DFT results

Ga-doped polar orthorhombic ZrO2 (Pca2₁) with Ga on 12.5% of cation sites and charge-compensating vacancies on 3.12% of O sites, epitaxially strained to the (001) plane of the polar phase at 0% biaxial strain, in its own lowest-energy orientation, single Zr28Ga4O62 SQS / r2SCAN (remark: not checked against measurements; the best-oriented polar phase is strongly distorted) / shortest axis of the pseudocubic unit cell 5.054 Å / middle pseudocubic lattice parameter 5.090 Å / max(a_pc, b_pc, c_pc) 5.283 Å
monoclinic (P21/c) Hf0.5Zr0.5O2 with Y on 12.5% of the cation sites and Mo on 6.25% of the cation sites, stress-free, one quasi-random Hf13Zr13Y4Mo2O64 cell / LDA (remark: not checked against measurements) / shortest axis of the pseudocubic unit cell 5.092 Å / middle pseudocubic lattice parameter 5.184 Å / max(a_pc, b_pc, c_pc) 5.227 Å
t-HfO2 (P42/nmc) with 1.56% C on the anion sites and 1.56% compensating O vacancies (per O site), supercell of Hf32CO62, σ_ij = 0 for all components / r2SCAN (remark: not checked against measurements; the tetragonal cell is distorted, and is tetragonal only on average) / shortest axis of the pseudocubic unit cell 5.075 Å / middle pseudocubic lattice parameter 5.103 Å / max(a_pc, b_pc, c_pc) 5.179 Å
tetragonal (P42/nmc) Hf0.5Zr0.5O2 with Al on 6.25% of the cation sites and Ta on 6.25% of the cation sites, clamped to the polar phase's (001) plane at 0% biaxial strain, in its own lowest orientation, one quasi-random Hf14Zr14Al2Ta2O64 cell / r2SCAN (remark: not checked against measurements; the tetragonal cell is distorted, and is tetragonal only on average) / shortest axis of the pseudocubic unit cell 5.010 Å / middle pseudocubic lattice parameter 5.068 Å / max(a_pc, b_pc, c_pc) 5.274 Å
scandium and phosphorus co-doped tetragonal-phase Hf0.5Zr0.5O2 (P42/nmc), at 9.38% and 9.38% of cation sites, respectively, fully relaxed, single Hf13Zr13Sc3P3O64 SQS / HSE06 (remark: not checked against measurements; the tetragonal cell is distorted, and is tetragonal only on average) / shortest axis of the pseudocubic unit cell 5.029 Å / middle pseudocubic lattice parameter 5.121 Å / max(a_pc, b_pc, c_pc) 5.179 Å
antipolar orthorhombic (Pbca) ZrO2 doped with 12.5 cat.% Y, charge-compensated by oxygen vacancies on 3.12% of the O sites, epitaxially strained to the (001) plane of the polar phase at -2% biaxial strain, in its own lowest-energy orientation, single Zr28Y4O62 SQS / r2SCAN (remark: not checked against measurements) / shortest axis of the pseudocubic unit cell 5.010 Å / middle pseudocubic lattice parameter 5.192 Å / max(a_pc, b_pc, c_pc) 5.309 Å
antipolar orthorhombic (Pbca) Hf0.5Zr0.5O2 doped with 3.12 cat.% Ba, charge-compensated by oxygen vacancies on 1.56% of the O sites, epitaxially strained to the (001) plane of the polar phase at +1% biaxial strain, in its own lowest-energy orientation, single Zr16Hf15BaO63 SQS / r2SCAN (remark: not checked against measurements) / shortest axis of the pseudocubic unit cell 5.007 Å / middle pseudocubic lattice parameter 5.105 Å / max(a_pc, b_pc, c_pc) 5.341 Å
(Sc,Mo)-codoped HfO2 in the non-polar Pbcn phase, with Sc on 12.5% and Mo on 6.25% of cation sites, fully relaxed, single Hf26Sc4Mo2O64 SQS / r²SCAN+rVV10 (remark: not checked against measurements) / shortest axis of the pseudocubic unit cell 4.882 Å / middle pseudocubic lattice parameter 5.188 Å / max(a_pc, b_pc, c_pc) 5.713 Å
antipolar orthorhombic (Pbca) Hf0.5Zr0.5O2 doped with 6.25 cat.% Sr, charge-compensated by oxygen vacancies on 3.12% of the O sites, epitaxially strained to the (001) plane of the polar phase at -2% biaxial strain, in its own lowest-energy orientation, single Hf15Zr15Sr2O62 SQS / LDA (remark: not checked against measurements) / shortest axis of the pseudocubic unit cell 4.902 Å / middle pseudocubic lattice parameter 5.115 Å / max(a_pc, b_pc, c_pc) 5.231 Å
polar orthorhombic (Pca21) HfO2 with Y on 6.25% of the cation sites and compensating vacancies on 1.56% of the O sites, clamped to the polar phase's (111) plane at -1% biaxial strain, in its own lowest orientation, one quasi-random Hf30Y2O63 cell / r2SCAN (remark: not checked against measurements) / shortest axis of the pseudocubic unit cell 5.040 Å / middle pseudocubic lattice parameter 5.070 Å / max(a_pc, b_pc, c_pc) 5.234 Å
antipolar orthorhombic (Pbca) ZrO2 doped with 6.25 cat.% Nd, charge-compensated by oxygen vacancies on 1.56% of the O sites, epitaxially strained to the (001) plane of the polar phase at 0% biaxial strain, in its own lowest-energy orientation, single Zr30Nd2O63 SQS / PBEsol (remark: not checked against measurements) / shortest axis of the pseudocubic unit cell 5.073 Å / middle pseudocubic lattice parameter 5.097 Å / max(a_pc, b_pc, c_pc) 5.279 Å
Ti-substituted Pca2₁ Hf0.5Zr0.5O2, 12.5% of cation sites, epitaxially strained to the (111) plane of the polar phase at +2% biaxial strain, in its own lowest-energy orientation, single Hf14Zr14Ti4O64 SQS / PBEsol (remark: not checked against measurements) / shortest axis of the pseudocubic unit cell 5.022 Å / middle pseudocubic lattice parameter 5.060 Å / max(a_pc, b_pc, c_pc) 5.301 Å